With DFT (r2SCAN), we obtain for an O atom (bonded to 1 In and 3 Zn at 1.97 to 2.18 Å) (the higher in coupling of 2 such) in amorphous In-Zn mixed oxide with a molar In-to-Zn ratio of 1:5 (quenched, defect-free, sample ID 3) (remark: such values missed their lab check; a learned potential made the glass) an electric quadrupole coupling constant C_Q of the O-17 nucleus of 1.66 MHz and an EFG asymmetry parameter η of 0.37.
With LAK on r2SCAN geometries, we obtain for an O atom (bonded to 1 Ga and 2 Zn; 3.54 Å from the defect) at an O vacancy (charge 0; the missing O was bonded to 1 Ga and 2 Zn; nearest metals Zn at 1.6 Å, Zn at 1.6 Å, Ga at 1.6 Å, Zn at 3.2 Å and Zn at 3.4 Å) in amorphous Ga-Zn oxide (Ga:Zn = 1:5) (remark: such values missed their lab check; a learned potential made the glass) an electric quadrupole coupling constant C_Q of the O-17 nucleus of 3.97 MHz.
With HSE06 on r2SCAN geometries, we obtain for an O atom (bonded to 2 Ga and 2 Zn; 2.93 Å from the defect) at interstitial H (charge +1; as a hydroxyl; nearest metals Zn at 2.5 Å, Ga at 2.5 Å, Ga at 2.6 Å, Zn at 2.6 Å and Ga at 2.7 Å) in amorphous In-Ga-Zn-O (In:Ga:Zn = 1:4:1) (remark: such values missed their lab check; a learned potential made the glass) an electric quadrupole coupling constant C_Q of the O-17 nucleus of 3.40 MHz.
With DFT (r2SCAN), we obtain for an O atom (neighbours Zn at 1.86 Å (which has 3 O), In at 2.07 Å (4 O), In at 2.11 Å (5 O); 2.5 Å from the defect) at an O vacancy holding one H (charge +1; as H on metal; the missing O was bonded to 3 In and 1 Ga; nearest metals Ga at 1.7 Å, In at 2.4 Å, In at 2.4 Å, In at 2.8 Å and Zn at 3.5 Å) in amorphous In-Ga-Zn-O (In:Ga:Zn = 5:1:6) (remark: such values missed their lab check; a learned potential made the glass) an electric quadrupole coupling constant C_Q of the O-17 nucleus of 4.31 MHz and an EFG asymmetry parameter η of 0.15.
With DFT (r2SCAN), we obtain for an O atom (bonded to 3 Ga; 2.69 Å from the defect) at an O vacancy holding two H (charge +2; as one H on metal and a hydroxyl; the missing O was bonded to 2 Ga; nearest metals Ga at 1.8 Å, Ga at 2.0 Å, Ga at 2.7 Å, In at 3.3 Å and In at 3.5 Å) in amorphous In-Ga oxide (In:Ga = 1:2) (remark: such values missed their lab check; a learned potential made the glass) an electric quadrupole coupling constant C_Q of the O-17 nucleus of 5.84 MHz and an EFG asymmetry parameter η of 0.78.
Calculations on an O atom (bonded to 1 In and 3 Zn; 3.53 Å from the defect) at an O vacancy (charge +2; the missing O was bonded to 2 In and 2 Zn; nearest metals In at 2.2 Å, Zn at 2.3 Å, Zn at 2.5 Å, In at 2.7 Å and Zn at 2.9 Å) in amorphous In-Zn mixed oxide with a molar In-to-Zn ratio of 1:1 with LAK on r2SCAN geometries (remark: such values missed their lab check; a learned potential made the glass; includes a lasting rearrangement of the glass) yield an electric quadrupole coupling constant C_Q of the O-17 nucleus of -2.56 MHz.
Calculations on an O atom (bonded to 1 In, 1 Ga and 1 Zn; 2.47 Å from the defect) at an O vacancy with one H 2.7 Å away (charge -1; as H on metal; the missing O was bonded to 1 In and 2 Zn; the metals nearest to the vacant site are Zn at 1.2 Å, Zn at 1.8 Å, In at 2.3 Å, Ga at 2.9 Å and Ga at 2.9 Å) in a-InGaZnO₄ with HSE06 on r2SCAN geometries (remark: such values missed their lab check; a learned potential made the glass; metals trap two of the electrons, and in HSE06 such forms are almost never as stable as charge +1) yield an electric quadrupole coupling constant C_Q of the O-17 nucleus of 4.90 MHz.
With LAK on r2SCAN geometries, we obtain for an O atom (bonded to 3 In; 3.78 Å from the defect) at interstitial H (charge +1; as a hydroxyl; nearest metals Zn at 2.4 Å, Ga at 2.4 Å, In at 2.4 Å, In at 2.5 Å and Zn at 2.6 Å) in amorphous In-Ga-Zn oxide (In:Ga:Zn = 5:1:3) (remark: such values missed their lab check; a learned potential made the glass) an electric quadrupole coupling constant C_Q of the O-17 nucleus of 4.16 MHz.
Calculations on an O atom (bonded to 2 In and 1 Ga; 3.60 Å from the defect) at an O vacancy (charge +2; the missing O was bonded to 3 In and 1 Ga; nearest metals In at 2.1 Å, In at 2.2 Å, In at 2.6 Å, Ga at 2.6 Å and In at 3.6 Å) in amorphous In-Ga mixed oxide with a molar In-to-Ga ratio of 3:1 with LAK on r2SCAN geometries (remark: such values missed their lab check; a learned potential made the glass) yield an electric quadrupole coupling constant C_Q of the O-17 nucleus of 3.61 MHz.
Calculations on an O atom (bonded to 2 In and 2 Zn; 3.49 Å from the defect) at an O vacancy (charge 0; the missing O was bonded to 1 In and 2 Zn; nearest metals Zn at 1.7 Å, In at 1.8 Å, Zn at 2.4 Å, In at 3.5 Å and In at 3.5 Å) in amorphous In-Zn mixed oxide with a molar In-to-Zn ratio of 2:1 with HSE06 on r2SCAN geometries (remark: such values missed their lab check; a learned potential made the glass; includes a lasting rearrangement of the glass) yield an electric quadrupole coupling constant C_Q of the O-17 nucleus of -1.85 MHz.
With DFT (r2SCAN), we obtain for an O atom (bonded to 4 Zn; 2.89 Å from the defect) at an O vacancy with one H 3.6 Å away (charge -1; as H on metal; the missing O was bonded to 4 Zn; the metals nearest to the vacant site are Zn at 1.6 Å, In at 1.6 Å, Zn at 1.9 Å, Zn at 3.3 Å and Zn at 3.5 Å) in amorphous In-Ga-Zn-O (In:Ga:Zn = 1:3:6) (remark: such values missed their lab check; a learned potential made the glass; metals trap two of the electrons, and in HSE06 such forms are almost never as stable as charge +1) an electric quadrupole coupling constant C_Q of the O-17 nucleus of 2.25 MHz and an EFG asymmetry parameter η of 0.74.
Calculations on an O atom (bonded to 2 Ga and 1 Zn; 3.64 Å from the defect) at interstitial H (charge -1; as H on metal; nearest metals Zn at 1.7 Å, Zn at 1.7 Å, Ga at 2.6 Å, Ga at 3.0 Å and Zn at 3.6 Å) in amorphous In-Ga-Zn-O (In:Ga:Zn = 1:3:2) with LAK on r2SCAN geometries (remark: such values missed their lab check; a learned potential made the glass; usually not the lowest form at this charge) yield an electric quadrupole coupling constant C_Q of the O-17 nucleus of 4.70 MHz.